formula, symmetry, system, theory, Debye temperature (elastic) [K]
Co4Pd, "Immm, orthorhombic", -, MACE-MPA-0 (machine-learned potential), 448.9
Fe3CoAl2In2, "P4mm, tetragonal", 2 + 2 superlattice, SevenNet-l3i5 (machine-learned potential), 405.4
B2 Mo0.5W0.5, "Pm-3m, cubic", 1 + 1 superlattice, HSE06, 432.6
ordered SrCuAl0.5Ga0.5N, "P4mm, tetragonal", 1 + 1 superlattice, PET-MAD-S 1.6 (machine-learned potential), 342.2
IrRh2Al3, "P4/mmm, tetragonal", -, PBEsol, 471.6
Sc3PS2, "Immm, orthorhombic", -, PET-OMat-S (machine-learned potential), 509.7
WRh2Ni, "Amm2, orthorhombic", -, PET-OMat-S (machine-learned potential), 417.8
Sn3Pb3Se2Te4, Pm, -, PET-OMat-S (machine-learned potential), 153.9